First-principles data

PBEsol against the same mixture relaxed again run on monoclinic BeGa2O4 [P2_1/m], compare: mixture finished: energy in PBEsol above the mixture of its competing phases = 57 meV per atom